r2SCAN meta-GGA predicts that Ag₈Zn₂Ga in C2/m has a DOS(EF) of 0.26 per eV per atom.

r2SCAN meta-GGA predicts that AlV4S8 in F-43m has a DOS(EF) of 0.22 per eV per atom.

r2SCAN meta-GGA predicts that TiGe in Pnma has a DOS(EF) of 0.22 per eV per atom.

r2SCAN+rVV10 gives LaSbOSe₂ in P4/nmm a DOS(EF) of 0.005 per eV per atom.

r2SCAN meta-GGA gives Ni₉Ga₂Te in P4/mmm a DOS(EF) of 0.64 per eV per atom.

r2SCAN meta-GGA gives Mg₃Pd₂Cu in Cmmm a DOS(EF) of 0.33 per eV per atom.

r2SCAN meta-GGA gives Sr₂MgNiIn₆ in P3̄m1 a DOS(EF) of 0.45 per eV per atom.

r2SCAN meta-GGA gives NaUPd₆ in P4/mmm a DOS(EF) of 0.62 per eV per atom.